Σ3 (110) twist grain boundary in fluorite CoSi2 by DFT-r2SCAN -> min. Co-Co interatomic distance, d_min 2.46 Å, d_min(Co-Si) 2.21 Å, min. Si-Si interatomic distance, d_min 2.42 Å